Simulation summary

compound & symmetry & case & functional & result \\
\hline
Ti$_2$NbZn$_6$ & P6/mmm & - & r²SCAN & mean Bader effective charge Q$_B$ of Ti 1.20 e; mean Bader effective charge Q$_B$ of Nb 0.85 e; mean Bader effective charge Q$_B$ of Zn -0.54 e \\
NaGd$_2$OsO$_6$ & P2$_1$/c & recoil-free γ-ray resonance absorption by gadolinium-155 & r²SCAN & δ(Gd) relative to the SmPd$_3$ source 0.55 mm/s; quadrupole coupling eQV_zz at the Gd site -8.16 mm/s; principal EFG component V$_{zz}$ at the Gd site -18.5 ×10²¹ V/m²; electric field gradient asymmetry η at the gadolinium nucleus 0.76 \\
La2Pd4AgSb3 & P-4m2 & - & r²SCAN & optical dielectric constant (real part, 633 nm) 4.2; imaginary part of the relative permittivity at 633 nm 12 \\
ZnCoSi$_2$O$_6$ & Pbca & - & r2SCAN+U & hole effective mass along the c axis 16 m₀; m$_h$* along a 23 m₀ \\